triclinic Br2Cl4PdSe2 (No. 2), at 2 GPa
functional: r²SCAN+D3(BJ)
volume: 25 Å³ per atom